crystal, symmetry, system, functional, remark, result
Ni3Al, Pm-3m, "randomly placed Al atoms on Ni sites, 12.0 per 100 lattice sites, or 16% of the Ni sites, begun with parallel moments, atoms at rest, averaged over directions", LDA + Kubo-Greenwood on PBEsol geometries, "spin-orbit coupling, which is left out, would probably raise it; any ferromagnetism of this host is weak, and may not be real", spin-resolved residual resistivity for spin aligned with the starting magnetization 280 μΩ cm; residual resistivity ρ_↓ of the spin channel antiparallel to the initial magnetic moments 280 μΩ cm
vitreous GeS₂, -, "one Kr atom, most stable site in a single supercell, center 3.81 Å from the nearest unperturbed host atom, shortest guest–host distance d(Kr–S) = 3.82 Å", rev-vdW-DF2 on r2SCAN+rVV10 geometries, not checked against measurements; a learned potential made the glass, "gas insertion energy E_ins (w.r.t. the free gas, negative for binding) -0.32 eV"
O vacancy in the vicinity of the a-SiO₂/a-La₂O₃ interface, -, "2.4 Å into the amorphous La2O3 from interface 1, total charge 0, reaction: the O vacancy + H2 → 2 H on its cations", HSE06, "one path at one site in one model; the start was held apart, and is no minimum; a lower spin state wasn't relaxed; not checked against measurements", energy of the final state relative to the initial state -1.74 eV
Ru, P6₃/mmc, "isolated 2.99 nm thick (0001) slab, slab of 14 atomic layers, ordered F adlayer (7.9 atoms/nm²) on the top surface, 300 K, transport along [112̄0]", PBEsol on rescaled r2SCAN geometries, not checked against measurements, "conductance per unit width in the ballistic limit 52.2 G₀/nm; ballistic conductance per unit area 1.36 ×10¹⁵ S/m²; Sharvin conductance per unit area relative to the bulk value 0.927; conductivity ratio σ/σ_bulk assuming equal, constant relaxation times 0.749; G_bal/G_bal,clean along the same crystal direction 0.901"
amorphous indium zinc oxide with an atomic In:Zn ratio of 1:3, -, "O atom (bonded to 3 In and 1 Zn; 3.76 Å from the defect) at an O vacancy holding one H (charge -1; as H on metal; the missing O was bonded to 1 In and 3 Zn; nearest metals Zn at 1.3 Å, In at 2.0 Å, Zn at 2.1 Å, Zn at 2.3 Å and Zn at 3.1 Å)", HSE06 on r2SCAN geometries, "such values missed their lab check; a learned potential made the glass; it may ionize in a larger cell; metals trap two of the electrons, and in HSE06 such forms are almost never as stable as charge +1", electric quadrupole coupling constant C_Q of the O-17 nucleus 1.79 MHz
zinc-blende Si₀.₅Ge₀.₅, F4̄3m, "carbon replacing silicon paired with a germanium vacancy, ordered alloy, total magnetic moment 1 μB for q = -1 and 0 μB for q = -2", DD-r2SCAN, the same atoms are lower as another defect, (-1/-2) level relative to the valence band maximum 0.88 eV; (-1/-2) level's depth below the conduction band minimum 0.22 eV
uncovered (101̄0) surface of hexagonal wurtzite-type ZnO, -, "ordered monolayer of the thiol C6H5F9S (R-SH → RS* + H*, R = 1H,1H,2H,2H-perfluorohexyl, H* on a surface anion), packing density 1.99 molecules/nm², 1 per supercell", optB88-vdW on rev-vdW-DF2 geometries, this kind of calculation missed its lab check; such changes were mostly too negative, "work function shift ΔΦ on coating (vacuum-level step, excluding band bending) -0.11 eV"
otherwise H-covered Si(001)-2×1, -, "band of the symmetric Ge-H stretch of GeH2 bonded to two Ge (one mode per cell) at the reacting site after the step Ge2H6(g) → Ge2H5* + H* (at the two atoms of one dimer (bare Si and bare Ge)), 2.4 nm² cell", PBEsol, "not checked against measurements; the product may have lower forms; rough, from few k-points", in-plane IR intensity per cell (x + y) 89 km/mol
amorphous indium gallium oxide with an atomic In:Ga ratio of 1:2, -, "O atom (neighbours Ga at 1.85 Å (which has 4 O), Ga at 1.92 Å (4 O), In at 2.11 Å (5 O); 2.26 Å from the defect) at an O vacancy (charge +2; the missing O was bonded to 1 In and 2 Ga; nearest metals Ga at 2.0 Å, Ga at 2.3 Å, In at 2.5 Å, Ga at 2.9 Å and Ga at 3.1 Å)", r²SCAN, such values missed their lab check; a learned potential made the glass, electric quadrupole coupling constant C_Q of the O-17 nucleus 5.31 MHz; η_Q 0.54
saddle-point geometry for N migrating into the stepped Mo(321) surface, -, "most weakly bound N adatom at a coverage of 10.8 atoms/nm² (6 per cell), the rest remaining adsorbed, between its most stable surface site and its most stable subsurface site within 2.15 Å of the surface", rev-vdW-DF2, "a whole plane shifted sideways, so it may depend on the slab's size", vertical offset of N above the highest atoms of the clean substrate -1.92 Å; shortest d(N–Mo) 1.95 Å; d(N–N) to the nearest other atom of the adlayer 3.61 Å; Bader charge on N -1.31 e
GaF3(01-12) at its sixfold site, -, "ligand transfer F* + TiCl4 → Cl* + TiFCl3, which hands Cl to a top Ga atom (originally bonded to 6 F), 2.01 nm² cell", RPBE//r2SCAN+rVV10, r2SCAN+rVV10 missed its lab check on barriers; a higher saddle may lie on the way; a more strongly bound state lies off this path; the saddle covers only part of the step; the saddle may be that of another motion, "overall activation energy with desorption included, taken as the largest climb from any state to a later one 0.65 eV"
interstitial O at the metastable form of the coincidence interface of Si-terminated NiSi2(111) with N-terminated TiN(111), -, "one solute atom per 0.88 nm², matched at 7:12 surface cells, rotated by 10.9°, TiN strained by -2.8% and -2.8%", RPBE, "the same calculation in r2SCAN missed its lab check; an idealized interface, with no sites tried inside the TiN; the clean interface may be only metastable; the fracture surfaces are metastable; a lower, rearranged form on a fracture surface isn't counted; the conductor would break within itself first", "Rice-Wang change in work of separation per solute atom, solute on the NiSi₂ fracture surface (negative if embrittling) -1.39 eV"
amorphous indium gallium oxide with an atomic In:Ga ratio of 2:1, -, "In atom (bonded to 6 O; 2.61 Å from the defect) at interstitial H (charge -1; as a hydroxyl; nearest metals In at 2.6 Å, In at 2.6 Å, In at 2.6 Å, Ga at 2.8 Å and In at 2.9 Å)", r²SCAN, "such values missed their lab check, which had only other elements; a learned potential made the glass; it may ionize in a larger cell; metals trap two of the electrons, and in HSE06 such forms are almost never as stable as charge +1; the sign means little, as η is near 1", ¹¹⁵In quadrupole coupling C_Q (eQV_zz/h) -178 MHz; η_Q 0.96
RuSi, Pm3̄m, "solute Pd atoms, element-rich limits at μ_i = μ_i(pure element) or where a vacancy formation energy reaches zero, other compounds neglected", PBEsol on r2SCAN geometries, the same calculation in r2SCAN missed its lab check; may not be converged with the cell's size; this route is in doubt, "activation energy for Ru-vacancy-mediated diffusion at equilibrium under Ru-rich conditions, referenced to the most stable site 5.05 eV; equilibrium E_a for Si-vacancy-assisted diffusion from the ground-state site, Ru-rich 3.42 eV; equilibrium E_a for Ru-vacancy-assisted diffusion from the ground-state site, Si-rich 4.13 eV; activation energy for Si-vacancy-mediated diffusion at equilibrium under Si-rich conditions, referenced to the most stable site 6.18 eV"
SiHOC(CF₃)(CHC(CF₃)(O))* → SiOC(CF₃)(CHC(CF₃)(O))* + H* on Cu(111), -, -, RPBE//rev-vdW-DF2, not checked against measurements, reaction energy with each species adsorbed separately 0.08 eV
rupture of the silicon–carbon bond of the low-k organosilicate model compound Si(OH)₃-CH₃ by the OH⁻ anion in an aqueous medium, -, "associative pathway, 4 additional explicit waters, etchant concentration 1 mol/L", ωB97M-V/SMD//B3LYP-D4, this method missed its lab check, "free energy of the pre-reaction complex with respect to the isolated reactants at 25 °C -9.8 kJ/mol; Gibbs energy of activation Δ‡G for TS1 measured from the isolated reactants (formation of the Si-O bond, 25 °C) 49.2 kJ/mol; ΔG(separated reactants → intermediate adduct) at 25 °C 33.1 kJ/mol; ΔG_TS2 relative to the free reactants (Si-C breaking with H transfer, T = 25 °C) 123.7 kJ/mol; product-complex free energy at 25 °C, referenced to the free reactants -101.5 kJ/mol"